| compound | symmetry | case | functional | remark | result |
|---|---|---|---|---|---|
| hexagonal barium disilicide | P6/mmm | nickel incorporated on the silicon sublattice (Ni$_{Si}$), 1 out of 24 | DFT (r2SCAN) | - | DOS within ~0.4 eV of E$_{F}$ 0.443 states/eV per atom |
| MnCo7 | P4/mmm | neutral Mn vacancy, 32-atom cell | DFT-PBEsol | doubtful | average outward displacement of the defect's nearest neighbors -0.026 Å; largest displacement magnitude among host-lattice atoms 0.028 Å |